{"formula": "amorphous Ga-Zn oxide (Ga:Zn = 1:5)", "case": "O atom (bonded to 2 Ga and 1 Zn; 2.51 Å from the defect) at an O vacancy holding one H (charge -1; as H on metal; the missing O was bonded to 1 Ga and 3 Zn; nearest metals Ga at 1.6 Å, Zn at 1.8 Å, Zn at 2.1 Å, Zn at 2.7 Å and Ga at 3.2 Å)", "xc": "DFT (r2SCAN)", "remark": "not checked against measurements; a learned potential made the glass; metals trap two of the electrons, and in HSE06 such forms are almost never as stable as charge +1; without the cell's charged background, about 0.2 eV higher per unit of positive charge; with the core hole its sign may differ", "initial-state O 1s binding-energy shift (relative to its element's mean in the defect-free film) [eV]": -0.07, "initial-state O 1s binding-energy shift (relative to the same atom without the defect) [eV]": -0.36}
{"formula": "amorphous mixed oxide of indium, gallium and zinc in the atomic proportions 3:1:1", "case": "O atom (bonded to 3 In; to 4 In without the defect; 3.51 Å from the defect) at an O vacancy with one H 2.7 Å away (charge -1; as H on metal; the missing O was bonded to 2 In and 1 Ga; the metals nearest to the vacant site are In at 1.5 Å, Ga at 1.7 Å, In at 2.9 Å, Zn at 3.2 Å and In at 3.3 Å)", "xc": "DFT (r2SCAN)", "remark": "not checked against measurements; a learned potential made the glass; metals trap two of the electrons, and in HSE06 such forms are almost never as stable as charge +1; includes a lasting rearrangement of the glass; without the cell's charged background, about 0.2 eV higher per unit of positive charge; with the core hole its sign may differ", "initial-state O 1s binding-energy shift (relative to its element's mean in the defect-free film) [eV]": 0.00, "initial-state O 1s binding-energy shift (relative to the same atom without the defect) [eV]": -0.40}